Q: What does r2SCAN+rVV10 give for a surface Hf atom (bonded to 3 O and 4 F, and to F of the adsorbate; 2.1 Å below the adsorbate-free surface's top heavy atom) beside intact adsorbed ClF3 on fluorinated m-HfO₂(-111) at a coverage of 18.3 F atoms nm⁻² (surface coverage 0.76 nm⁻²) (remark: the surface is metastable, as it has a lower form; partly dissociated, with a bond stretched by over 18%; a bond of the surface opens)?
A: The distance from Hf to its nearest bonded O neighbour is 1.96 Å, the largest bond length d(Hf–O) is 2.30 Å, the distance from Hf to its nearest bonded F neighbour is 2.05 Å, the largest bond length d(Hf–F) is 2.41 Å and the Hf(surface)-F(adsorbate) bond distance is 2.10 Å.